DFT results

compound & case & method & remark & phonon thermal conductivity at 300 K with mean free paths limited to 20 nm by boundary scattering [W/m·K] & phonon thermal conductivity at 300 K with mean free paths limited to 100 nm by boundary scattering [W/m·K] & phonon thermal conductivity at 300 K with mean free paths limited to 1000 nm by boundary scattering [W/m·K] \\
\hline
4H-SiC & Ag_C, 4H polytype, hexagonal (h) C site, charge +3, no free-carrier scattering, 1e20 defects/cm³, averaged over directions & HSE06 (partly with r²SCAN force constants) + T-matrix and Boltzmann transport & the same calculation in r2SCAN missed its lab check on dopants that give free carriers; the defect's scattering is probably a little low; from a small supercell, whose images affect the defect strongly & 24.7 & 53.6 & 98.5 \\